Computed values

Crystal & Space group & Method & Result \\
\hline
trigonal Co$_2$MnSc$_2$Sn & P$\bar{3}$m1 & DFT (r2SCAN) & mass per unit volume 6.566 g/cm^3; average nearest-neighbor distance 2.695 angstrom; cell length a 4.487 angstrom; unit cell dimension c 5.532 angstrom; average of the 14 shortest interatomic distances from the Co site 2.953 angstrom \\
rhombohedral ordered Mg$_{0.25}$Hg$_{0.75}$Se$_{0.25}$Te$_{0.75}$ & R3m & DFT (r2SCAN) & mass per unit volume 6.773 g/cm^3; average nearest-neighbor distance 2.723 angstrom; cell length a 9.089 angstrom; unit cell dimension c 11.19 angstrom; average of the 4 shortest interatomic distances from the Mg site 2.749 angstrom \\
In4NP2As & P3m1 & DFT (r2SCAN) & mass per unit volume 5.343 g/cm^3; average nearest-neighbor distance 2.423 angstrom; cell length a 4.054 angstrom; unit cell dimension c 13.33 angstrom; average of the 4 shortest interatomic distances from the As site 2.585 angstrom \\
monoclinic IPS & C2/m & r2SCAN+D3(BJ) & mass per unit volume 4.047 g/cm^3; average nearest-neighbor distance 2.365 angstrom; cell length a 12.86 angstrom; lattice parameter b 3.739 angstrom; unit cell dimension c 8.536 angstrom; lattice angle β of the conventional cell 130.6 degrees \\
Sn2Ge2Te7Se & P1 & DFT-PBEsol & mass per unit volume 5.634 g/cm^3; average nearest-neighbor distance 2.592 angstrom; cell length a 5.937 angstrom; lattice parameter b 5.970 angstrom; unit cell dimension c 11.27 angstrom; average distance from Se to its 2 nearest neighbors 2.482 angstrom \\
cubic Ba$_6$O$_8$Zr & Fm$\bar{3}$m & DFT (r2SCAN) & mass per unit volume 5.538 g/cm^3; average nearest-neighbor distance 2.445 angstrom; cell length a 10.78 angstrom; average distance from Ba to its 6 nearest neighbors 2.729 angstrom \\
tetragonal CdGaSn$_2$ & P4/mmm & DFT (r2SCAN) & mass per unit volume 7.317 g/cm^3; average nearest-neighbor distance 3.137 angstrom; cell length a 3.366 angstrom; unit cell dimension c 8.405 angstrom; average of the 12 shortest interatomic distances from the Cd site 3.292 angstrom \\
W3MoCo2 & Fmm2 & DFT (r2SCAN) & mass per unit volume 15.22 g/cm^3; average nearest-neighbor distance 2.476 angstrom; cell length a 4.746 angstrom; lattice parameter b 8.422 angstrom; unit cell dimension c 8.355 angstrom; average of the 15 shortest interatomic distances from the W site 2.878 angstrom \\